| formula | space group | case | functional | calculated band gap [eV] |
|---|---|---|---|---|
| RhIr2Sc4 (0001) surface | R-3m | 14.6 Å slab | r2SCAN+D3(BJ)-ATM+SOC | 0.00 |
| Ba2SrBi2 | P-3m1 | - | GW (G0W0 from r2SCAN) | 0.79 |
| HfTeHI | R3m | sheet, layer count 3 | HISS+SOC | 0.00 |
| BeZnSeTe | P3m1 | - | TPSSh | 2.23 |